Calculated properties

compound, symmetry, case, theory, remark, result, experiment
SbTe₄, "P4/mcc, no. 124", "(001) biaxial strain, ε = -0.75%", PET-OMat-S (machine-learned potential), -, strain-induced change in total energy 1.122 meV atom⁻¹; ⟨σ∥⟩ (tension positive) -0.732 GPa, -
wurtzite beryllium telluride, -, "under biaxial strain of -2.25% in the (0001) plane, other dimensions fixed", HSE06@PBE, -, computed smallest direct gap 3.845 eV, unstrained BeTe (F-43m): smallest direct gap = 4.1 eV (298 K)
IrWO₅, "Amm2, no. 38", under uniaxial strain of -2% in the [010] direction, r2SCAN, -, electronic DOS in a window of about ±0.2 eV centered on the Fermi energy 0.236 states/eV per atom; strain-induced change in total energy 7.163 meV atom⁻¹; uniaxial normal stress (compression negative) -8.732 GPa, -
ordered In₀.₅Sc₀.₂₅Al₀.₂₅N, "P3m1, no. 156", -, PBEsol, -, ρ_calc 5.342 g/cc; mean nearest-neighbour distance 2.036 angstrom; lattice parameter a 3.427 angstrom; unit-cell parameter c 10.93 angstrom; average nearest-neighbor distance at the 4-coordinate Sc site 2.078 angstrom, -
AuZn2Sn2, Ccc2, -, PBEsol+D3(BJ), -, electronic DOS in a window of about ±0.2 eV centered on the Fermi energy 0.394 states/eV per atom, -
PdNi₆, "Immm, no. 71", "(010) biaxial strain, ε = +0.8%", MEAM (force field), -, strain-induced change in total energy 0.937 meV atom⁻¹; ⟨σ∥⟩ (tension positive) 1.601 GPa, -
ordered MgPbSe₀.₅Te₁.₅, "Fmm2, no. 42", -, GLLB-SC, doubtful, mh* (harmonic average over directions) 0.614 m₀, -
SrZrPt4, F-43m, -, PET-OMat-S (machine-learned potential), -, mean atomic volume 19 Å³ per atom, -